DFT results

crystal & system & method & remark & result \\
\hline
amorphous In-Ga oxide (In:Ga = 1:1) & O atom (neighbours Ga at 1.81 Å (which has 4 O), In at 2.06 Å (6 O), In at 2.30 Å (6 O); 2.9 Å from the defect) at an O vacancy (charge 0; the missing O was bonded to 1 In and 2 Ga; nearest metals Ga at 1.6 Å, In at 2.2 Å, Ga at 3.1 Å, Ga at 3.7 Å and In at 3.8 Å), 1 eV broadening, energy scale calibrated to ZnO's measured peak & r2SCAN with half a core hole & such values missed their lab check; a learned potential made the glass & onset of the O K-edge absorption (where the cross-section reaches 0.25 Mb) 531.89 eV; centroid of the O K-edge absorption (over 528 to 548 eV) 538.26 eV; peak energy of the O K-edge absorption (1st of 3 peaks) 534.4 eV; peak energy of the O K-edge absorption (2nd of 3 peaks) 537.2 eV; peak energy of the O K-edge absorption (3rd of 3 peaks) 545.0 eV \\
a-In–Ga–Zn–O with cation ratio In:Ga:Zn = 3:1:1 & O atom (neighbours Ga at 1.82 Å (which has 4 O), In at 2.07 Å (5 O), In at 2.09 Å (6 O)), non-defective cell, melt-quench realization 4, spectrum broadened by 1 eV, photon energies calibrated using the experimental ZnO peak & LAK with a full core hole on r2SCAN geometries & such values missed their lab check; a learned potential made the glass & onset of the O K-edge absorption (where the cross-section reaches 0.25 Mb) 531.96 eV; centroid of the O K-edge absorption (over 528 to 548 eV) 538.78 eV; peak energy of the O K-edge absorption (1st of 4 peaks) 534.8 eV; peak energy of the O K-edge absorption (2nd of 4 peaks) 537.1 eV; peak energy of the O K-edge absorption (3rd of 4 peaks) 540.4 eV; peak energy of the O K-edge absorption (4th of 4 peaks) 545.2 eV \\
Ga$_2$O$_3$ (amorphous) & O atom (neighbours Ga at 1.82 Å (which has 4 O), Ga at 1.88 Å (5 O), Ga at 1.97 Å (6 O)), non-defective cell, melt-quench realization 2, spectrum broadened by 1 eV, photon energies calibrated using the experimental ZnO peak & r2SCAN with half a core hole & such values missed their lab check; a learned potential made the glass & onset of the O K-edge absorption (where the cross-section reaches 0.25 Mb) 533.00 eV; centroid of the O K-edge absorption (over 528 to 548 eV) 539.33 eV; peak energy of the O K-edge absorption (1st of 3 peaks) 535.3 eV; peak energy of the O K-edge absorption (2nd of 3 peaks) 538.9 eV; peak energy of the O K-edge absorption (3rd of 3 peaks) 543.2 eV \\
a-In–Ga–Zn–O with cation ratio In:Ga:Zn = 5:1:3 & O atom (neighbours Zn at 1.95 Å (which has 4 O), Ga at 2.06 Å (5 O), In at 2.10 Å (5 O), In at 2.34 Å (6 O)), non-defective cell, melt-quench realization 4, spectrum broadened by 1 eV, photon energies calibrated using the experimental ZnO peak & r2SCAN with a full core hole & such values missed their lab check; a learned potential made the glass & onset of the O K-edge absorption (where the cross-section reaches 0.25 Mb) 531.86 eV; centroid of the O K-edge absorption (over 528 to 548 eV) 538.46 eV; peak energy of the O K-edge absorption (1st of 3 peaks) 534.4 eV; peak energy of the O K-edge absorption (2nd of 3 peaks) 538.4 eV; peak energy of the O K-edge absorption (3rd of 3 peaks) 544.3 eV \\
amorphous InGaZnO4 & O atom (neighbours Zn at 2.02 Å (which has 3 O), Zn at 2.03 Å (4 O), In at 2.16 Å (6 O), In at 2.17 Å (6 O); 2.52 Å from the defect) at an O vacancy (charge 0; the missing O was bonded to 1 Ga and 2 Zn; nearest metals Ga at 1.5 Å, Zn at 1.5 Å, Zn at 2.2 Å, Ga at 3.2 Å and Ga at 3.6 Å), 1 eV broadening, energy scale calibrated to ZnO's measured peak & r2SCAN with a full core hole & such values missed their lab check; a learned potential made the glass & onset of the O K-edge absorption (where the cross-section reaches 0.25 Mb) 531.63 eV; centroid of the O K-edge absorption (over 528 to 548 eV) 538.59 eV; peak energy of the O K-edge absorption (1st of 2 peaks) 533.2 eV; peak energy of the O K-edge absorption (2nd of 2 peaks) 538.7 eV \\
a-In–Ga–Zn–O with cation ratio In:Ga:Zn = 1:1:4 & O atom (neighbours Zn at 2.08 Å (which has 4 O), Zn at 2.12 Å (5 O), In at 2.15 Å (6 O), In at 2.18 Å (6 O)), non-defective cell, melt-quench realization 2, spectrum broadened by 1 eV, photon energies calibrated using the experimental ZnO peak & LAK with a full core hole on r2SCAN geometries & such values missed their lab check; a learned potential made the glass & onset of the O K-edge absorption (where the cross-section reaches 0.25 Mb) 531.43 eV; centroid of the O K-edge absorption (over 528 to 548 eV) 538.20 eV; peak energy of the O K-edge absorption (1st of 3 peaks) 533.4 eV; peak energy of the O K-edge absorption (2nd of 3 peaks) 537.5 eV; peak energy of the O K-edge absorption (3rd of 3 peaks) 540.0 eV \\
amorphous In-Ga-Zn oxide (In:Ga:Zn = 4:2:3) & O atom (of a hydroxyl; neighbours In at 2.22 Å (which has 6 O), In at 2.29 Å (6 O), In at 2.36 Å (7 O); H at 0.971 Å; 0.97 Å from the defect) at interstitial H (charge +1; as a hydroxyl; nearest metals In at 2.7 Å, Ga at 2.7 Å, In at 2.8 Å, In at 2.8 Å and Ga at 3.2 Å), 1 eV broadening, energy scale calibrated to ZnO's measured peak & r2SCAN with half a core hole & such values missed their lab check; a learned potential made the glass & onset of the O K-edge absorption (where the cross-section reaches 0.25 Mb) 533.84 eV; centroid of the O K-edge absorption (over 528 to 548 eV) 539.59 eV; peak energy of the O K-edge absorption (1st of 2 peaks) 535.7 eV; peak energy of the O K-edge absorption (2nd of 2 peaks) 540.5 eV \\
a-In–Ga–Zn–O with cation ratio In:Ga:Zn = 2:1:2 & O atom (neighbours Ga at 1.93 Å (which has 5 O), Zn at 1.98 Å (5 O), Zn at 2.00 Å (4 O), In at 2.13 Å (6 O)), non-defective cell, melt-quench realization 2, spectrum broadened by 1 eV, photon energies calibrated using the experimental ZnO peak & r2SCAN with half a core hole & such values missed their lab check; a learned potential made the glass & onset of the O K-edge absorption (where the cross-section reaches 0.25 Mb) 532.42 eV; centroid of the O K-edge absorption (over 528 to 548 eV) 539.18 eV; peak energy of the O K-edge absorption (1st of 3 peaks) 535.2 eV; peak energy of the O K-edge absorption (2nd of 3 peaks) 537.7 eV; peak energy of the O K-edge absorption (3rd of 3 peaks) 541.5 eV \\
In$_2$O$_3$ (amorphous) & O atom (neighbours In at 2.10 Å (which has 5 O), In at 2.12 Å (5 O), In at 2.30 Å (6 O), In at 2.30 Å (6 O)), non-defective cell, melt-quench realization 4, spectrum broadened by 1 eV, photon energies calibrated using the experimental ZnO peak & r2SCAN with half a core hole & such values missed their lab check; a learned potential made the glass & onset of the O K-edge absorption (where the cross-section reaches 0.25 Mb) 531.38 eV; centroid of the O K-edge absorption (over 528 to 548 eV) 538.30 eV; peak energy of the O K-edge absorption (1st of 3 peaks) 533.5 eV; peak energy of the O K-edge absorption (2nd of 3 peaks) 538.0 eV; peak energy of the O K-edge absorption (3rd of 3 peaks) 543.4 eV \\
a-In–Ga–Zn–O with cation ratio In:Ga:Zn = 2:1:1 & O atom (neighbours Ga at 1.96 Å (which has 5 O), In at 2.03 Å (5 O), In at 2.18 Å (5 O), In at 2.35 Å (6 O)), non-defective cell, melt-quench realization 1, spectrum broadened by 1 eV, photon energies calibrated using the experimental ZnO peak & LAK with a full core hole on r2SCAN geometries & such values missed their lab check; a learned potential made the glass & onset of the O K-edge absorption (where the cross-section reaches 0.25 Mb) 531.72 eV; centroid of the O K-edge absorption (over 528 to 548 eV) 538.54 eV; peak energy of the O K-edge absorption (1st of 5 peaks) 532.9 eV; peak energy of the O K-edge absorption (2nd of 5 peaks) 534.8 eV; peak energy of the O K-edge absorption (3rd of 5 peaks) 537.1 eV; peak energy of the O K-edge absorption (4th of 5 peaks) 538.8 eV \\
a-In–Ga–Zn–O with cation ratio In:Ga:Zn = 1:3:2 & mean spectrum of 8 random O atoms, non-defective cell, melt-quench realization 1, spectrum broadened by 1 eV, photon energies calibrated using the experimental ZnO peak & r2SCAN with half a core hole & such values missed their lab check; a learned potential made the glass & onset of the O K-edge absorption (where the cross-section reaches 0.25 Mb) 532.08 eV; centroid of the O K-edge absorption (over 528 to 548 eV) 539.06 eV; peak energy of the O K-edge absorption (1st of 2 peaks) 535.5 eV; peak energy of the O K-edge absorption (2nd of 2 peaks) 539.7 eV \\
amorphous In-Zn oxide (In:Zn = 1:1) & O atom (neighbours In at 1.97 Å (which has 5 O), In at 2.08 Å (6 O), In at 2.12 Å (6 O); 3.8 Å from the defect) at an O vacancy (charge +2; the missing O was bonded to 3 In and 1 Zn; nearest metals In at 2.1 Å, Zn at 2.5 Å, In at 2.6 Å, In at 2.6 Å and In at 3.5 Å), 1 eV broadening, energy scale calibrated to ZnO's measured peak & LAK with a full core hole on r2SCAN geometries & such values missed their lab check; a learned potential made the glass; includes a lasting rearrangement of the glass & onset of the O K-edge absorption (where the cross-section reaches 0.25 Mb) 530.99 eV; centroid of the O K-edge absorption (over 528 to 548 eV) 538.51 eV; peak energy of the O K-edge absorption (1st of 3 peaks) 533.3 eV; peak energy of the O K-edge absorption (2nd of 3 peaks) 538.2 eV; peak energy of the O K-edge absorption (3rd of 3 peaks) 544.2 eV \\
In-Zn-O in the amorphous phase (In:Zn at. ratio 1:3) & O atom (neighbours Zn at 1.96 Å (which has 4 O), In at 2.18 Å (6 O), In at 2.26 Å (6 O), In at 2.38 Å (6 O); 3.27 Å from the defect) at an O vacancy (charge 0; the missing O was bonded to 1 In and 3 Zn; nearest metals Zn at 1.8 Å, Zn at 1.8 Å, Zn at 1.8 Å, In at 2.2 Å and Zn at 3.1 Å), broadening width 1 eV, energies corrected to reproduce the experimental peak in ZnO & r2SCAN with half a core hole & such values missed their lab check; a learned potential made the glass; includes a lasting rearrangement of the glass & onset of the O K-edge absorption (where the cross-section reaches 0.25 Mb) 530.74 eV; centroid of the O K-edge absorption (over 528 to 548 eV) 538.20 eV; peak energy of the O K-edge absorption (1st of 2 peaks) 532.8 eV; peak energy of the O K-edge absorption (2nd of 2 peaks) 537.9 eV \\
In-Ga-O in the amorphous phase (In:Ga at. ratio 3:1) & O atom (neighbours Ga at 1.82 Å (which has 4 O), In at 2.19 Å (6 O), In at 2.31 Å (6 O), In at 2.41 Å (6 O)), non-defective cell, melt-quench realization 3, spectrum broadened by 1 eV, photon energies calibrated using the experimental ZnO peak & r2SCAN with a full core hole & such values missed their lab check; a learned potential made the glass & onset of the O K-edge absorption (where the cross-section reaches 0.25 Mb) 532.27 eV; centroid of the O K-edge absorption (over 528 to 548 eV) 538.09 eV; peak energy of the O K-edge absorption (1st of 4 peaks) 534.0 eV; peak energy of the O K-edge absorption (2nd of 4 peaks) 536.3 eV; peak energy of the O K-edge absorption (3rd of 4 peaks) 538.8 eV; peak energy of the O K-edge absorption (4th of 4 peaks) 541.1 eV \\
amorphous In-Ga-Zn oxide (In:Ga:Zn = 10:1:1) & O atom (neighbours In at 2.08 Å (which has 5 O), In at 2.19 Å (5 O), In at 2.21 Å (5 O), In at 2.27 Å (5 O)), defect-free, quenched sample 1, 1 eV broadening, energy scale calibrated to ZnO's measured peak & LAK with a full core hole on r2SCAN geometries & such values missed their lab check; a learned potential made the glass & onset of the O K-edge absorption (where the cross-section reaches 0.25 Mb) 531.31 eV; centroid of the O K-edge absorption (over 528 to 548 eV) 538.29 eV; peak energy of the O K-edge absorption (1st of 2 peaks) 532.9 eV; peak energy of the O K-edge absorption (2nd of 2 peaks) 538.4 eV \\
a-In–Ga–Zn–O with cation ratio In:Ga:Zn = 2:2:1 & O atom (neighbours In at 2.09 Å (which has 6 O), In at 2.14 Å (6 O), In at 2.15 Å (5 O), Zn at 2.15 Å (5 O)), non-defective cell, melt-quench realization 2, spectrum broadened by 1 eV, photon energies calibrated using the experimental ZnO peak & r2SCAN with a full core hole & such values missed their lab check; a learned potential made the glass & onset of the O K-edge absorption (where the cross-section reaches 0.25 Mb) 531.87 eV; centroid of the O K-edge absorption (over 528 to 548 eV) 538.22 eV; peak energy of the O K-edge absorption (1st of 2 peaks) 533.6 eV; peak energy of the O K-edge absorption (2nd of 2 peaks) 539.4 eV \\
amorphous In-Ga-Zn oxide (In:Ga:Zn = 5:1:6) & O atom (of a hydroxyl; neighbours Zn at 2.10 Å (which has 4 O), In at 2.28 Å (5 O), In at 2.36 Å (6 O); H at 0.998 Å; 1.0 Å from the defect) at interstitial H (charge +1; as a hydroxyl; nearest metals Zn at 2.5 Å, In at 2.6 Å, In at 2.7 Å, In at 3.1 Å and Ga at 3.2 Å), 1 eV broadening, energy scale calibrated to ZnO's measured peak & LAK with a full core hole on r2SCAN geometries & such values missed their lab check; a learned potential made the glass & onset of the O K-edge absorption (where the cross-section reaches 0.25 Mb) 532.82 eV; centroid of the O K-edge absorption (over 528 to 548 eV) 539.34 eV; peak energy of the O K-edge absorption (1st of 2 peaks) 534.4 eV; peak energy of the O K-edge absorption (2nd of 2 peaks) 538.5 eV \\
a-In–Ga–Zn–O with cation ratio In:Ga:Zn = 1:3:6 & mean spectrum of 8 random O atoms, non-defective cell, melt-quench realization 3, spectrum broadened by 1 eV, photon energies calibrated using the experimental ZnO peak & r2SCAN with half a core hole & such values missed their lab check; a learned potential made the glass & onset of the O K-edge absorption (where the cross-section reaches 0.25 Mb) 532.28 eV; centroid of the O K-edge absorption (over 528 to 548 eV) 539.00 eV; peak energy of the O K-edge absorption (1st of 2 peaks) 535.1 eV; peak energy of the O K-edge absorption (2nd of 2 peaks) 537.7 eV \\
a-In–Ga–Zn–O with cation ratio In:Ga:Zn = 3:1:2 & O atom (of a hydroxyl; neighbours Zn at 2.01 Å (which has 5 O), Zn at 2.04 Å (4 O), Zn at 2.08 Å (5 O); H at 1.007 Å; 1.01 Å from the defect) at interstitial H (charge +1; as a hydroxyl; nearest metals Zn at 2.3 Å, Zn at 2.3 Å, Zn at 2.5 Å, In at 2.6 Å and In at 2.7 Å), broadening width 1 eV, energies corrected to reproduce the experimental peak in ZnO & r2SCAN with a full core hole & such values missed their lab check; a learned potential made the glass & onset of the O K-edge absorption (where the cross-section reaches 0.25 Mb) 533.87 eV; centroid of the O K-edge absorption (over 528 to 548 eV) 539.70 eV; peak energy of the O K-edge absorption (the only peak) 539.5 eV \\